Formula, Space group, Case, expt., Theory, Remark, Result
wurtzite BP, "P63mc, No. 186", -, "BP (cubic, F-43m): formation enthalpy -115.5 kJ/mol (298 K)", r2SCAN+rVV10, -, formation enthalpy -0.49 eV atom⁻¹
HfTiO4, Cm, -, -, DFT (PBE), -, cell volume per atom 13.1 Å^3/atom
Ge, P63/mmc, -, -, PBE+SOC, doubtful, mean Fermi velocity ⟨vF⟩ 12.12 10⁵ m/s
15R-ZnS, "R3m, No. 160", -2.4% uniaxial deformation along [11-20], unstrained ZnS (phase not stated): band gap 3.6 eV (bulk), DFT (PBE), -, computed band gap Eg 2.11 eV
cubic LiAg3Cl4, "P-43m, No. 215", "biaxial ε∥ = -1%, (001) plane", -, CHGNet 0.3.0 (machine-learned potential), -, elastic strain energy -0.036 meV atom⁻¹; mean in-plane stress (negative in compression) 0.014 GPa
tetragonal La2O2Te, "I4/mmm, No. 139", "biaxial ε∥ = -1%, (001) plane", -, hybrid DFT (HSE06), -, computed band gap Eg 2.89 eV
SnMgO2, -, "freestanding sheet, biaxial strain ε∥ = -1%", -, HSE06@PBE, -, VBM depth below vacuum 5.76 eV
hexagonal ordered In0.5Ga0.5S, "P-6m2, No. 187", -, -, MACE-MPA-0+D3(BJ) (machine-learned potential), -, compression modulus 24 GPa
TeMoO6, P4/mbm, at 5 GPa, -, DFT (PBEsol), doubtful, reciprocal of the direction-averaged inverse hole effective mass 1.704 mₑ
tetragonal WMoC, "I-4m2, No. 119", -, -, r2SCAN+rVV10, -, mean density of states in a window of roughly ±0.2 eV centred on EF 0.377 states/eV per atom
orthorhombic Ga3PSb2, "C2221, No. 20", -, -, r2SCAN+rVV10, doubtful: it includes the strain energy of another functional's geometry, formation enthalpy -0.26 eV atom⁻¹
tetragonal NaLaTi2O6, "P4/mmm, No. 123", -, -, PBEsol+U, doubtful, reciprocal of the direction-averaged inverse hole effective mass 1.211 mₑ
orthorhombic HGaO2, "Pnnm, No. 58", -, HGaO2 (phase not stated): density 5.23 g/cm³ (orthorhombic), DFT (r2SCAN), -, ρ_calc 5.532 g/cc; mean nearest-neighbour distance 1.403 Å; unit-cell edge length a 4.264 Å; b-axis lattice constant 4.878 Å; c-axis length 2.965 Å; minimum distance from Ga to any other atom 1.991 Å
rhombohedral Ag2SeP, "R-3m, No. 166", -, -, DFT (PBEsol), -, unit-cell edge length a 3.787 Å; c-axis length 17.69 Å; ρ_calc 7.385 g/cc; mean nearest-neighbour distance 2.604 Å
KTaS3, R3m, at 8 GPa, -, DFT (r2SCAN), -, computed Eg^dir 1.492 eV
monoclinic Ge11C, "Cm, No. 8", -, -, DFT (PBE), -, computed band gap Eg 0.00 eV